Q: What does HSE06 give for Ag2ZnO2 in Ibam?
A: The calculated energy band gap is 1.66 eV.